isolated Zr adatom on Ag(111) at an A step (square microfacet) / DFT (PBEsol) (remark: the adatom is metastable, as it's lower once it enters or rearranges the surface; functionals disagree on its spin) / energy at the lower step edge relative to the terrace -1.062 eV
single platinum adatom at the B-type step edge, with its triangular microfacet, on rhodium (111) / r²SCAN+rVV10 (remark: the slab's magnetism may be an artefact) / energy at the lower step edge relative to the terrace -1.013 eV
lone In adatom at a step of Cu(100) whose edge runs along a close-packed row / RPBE / energy at the lower step edge relative to the terrace -0.265 eV
single iridium adatom at the B-type step edge, with its triangular microfacet, on osmium (0001) / DFT (PBEsol) / energy at the lower step edge relative to the terrace -0.843 eV
isolated Ti adatom on Re(0001) at an A step (square microfacet) / RPBE / energy at the lower step edge relative to the terrace -0.934 eV
single Al adatom at a close-packed step of fcc Co(100) / r²SCAN+rVV10 / energy at the lower step edge relative to the terrace -0.743 eV
isolated Al adatom on Pd(111) at an A step (square microfacet) / r²SCAN+rVV10 (remark: the adatom is metastable, as it's lower once it enters or rearranges the surface; the slab's magnetism may be an artefact) / energy at the lower step edge relative to the terrace -1.098 eV
single tantalum adatom at the B-type step edge, with its triangular microfacet, on iridium (111) / RPBE / energy at the lower step edge relative to the terrace -0.844 eV
isolated Sb adatom on Zn(0001) at an A step (square microfacet) / DFT (PBEsol) / energy at the lower step edge relative to the terrace -1.063 eV
single Mg adatom at a B-type step on Mg(0001) / r²SCAN+rVV10 / energy at the lower step edge relative to the terrace -0.725 eV
a single Pt adatom at an A step (with a square microfacet) of Zr(0001) / RPBE (remark: the program warned about an electronic state; the slab's magnetism may be an artefact) / energy at the lower step edge relative to the terrace -0.372 eV
a single Ag adatom at a close-packed step of Nb(110) / RPBE (remark: the slab's magnetism may be an artefact) / energy at the lower step edge relative to the terrace -0.238 eV
single iron adatom at the B-type step edge, with its triangular microfacet, on ruthenium (0001) / RPBE / energy at the lower step edge relative to the terrace -0.525 eV
a single Zn adatom at a close-packed step of Mo(110) / DFT (PBEsol) / energy at the lower step edge relative to the terrace -0.656 eV
a single Rh adatom at an A step (with a square microfacet) of Hf(0001) / r²SCAN+rVV10 (remark: the slab's magnetism may be an artefact) / energy at the lower step edge relative to the terrace -0.902 eV